Computed values

[RPA+rSE@PBEsol//r²SCAN+rVV10] HF adsorbed on α-quartz SiO2(0001) with 9.7 geminal silanols per nm², coverage 0.70 per nm², intact (remark: not checked against measurements): electronic adsorption energy ΔE_ads, exothermic negative = -0.50 eV